First-principles data

| formula | case | functional | remark | result |
|---|---|---|---|---|
| F on O's site in amorphous InGaZnO4 (cooled at 3 K/ps) | charge +1, as a fluoride ion, with F bonded to Zn at 2.13 Å, In at 2.15 Å, In at 2.29 Å, Zn at 2.38 Å | r2SCAN | a learned potential made the glass | wavenumber of the highest harmonic normal mode of the defect in a frozen host 409 cm^-1; Bader charge on that F atom -0.79 e |
| amorphous mixed oxide of indium, gallium and zinc in the atomic proportions 1:3:2 | O atom (bonded to 1 In, 1 Ga and 1 Zn at 1.84 to 2.16 Å), quenched sample no. 3, free of defects | LAK on r2SCAN geometries | such values missed their lab check; a learned potential made the glass | electric quadrupole coupling constant C_Q of the O-17 nucleus 4.51 MHz |
| Ga2O3 in the amorphous phase | Ga atom (bonded to 5 O; 3.94 Å from the defect) at interstitial H (charge -1; as a hydroxyl; nearest metals Ga at 2.5 Å, Ga at 2.6 Å, Ga at 2.6 Å, Ga at 2.7 Å and Ga at 3.0 Å) | LAK on r2SCAN geometries | such values missed their lab check; a learned potential made the glass; metals trap two of the electrons, and in HSE06 such forms are almost never as stable as charge +1 | nuclear quadrupole coupling constant C_Q of ⁷¹Ga 15.3 MHz |
| isolated Kr⁰–Bi⁰ atom pair | lowest state found, impact parameter b = 0, vs. Ecm | scalar-relativistic r2SCAN | not checked against measurements; lacks spin-orbit coupling, which matters here | distance of closest approach at 1 eV 2.793 Å; distance of closest approach at 3 eV 2.337 Å; distance of closest approach at 10 eV 1.924 Å; distance of closest approach at 30 eV 1.600 Å; distance of closest approach at 100 eV 1.262 Å |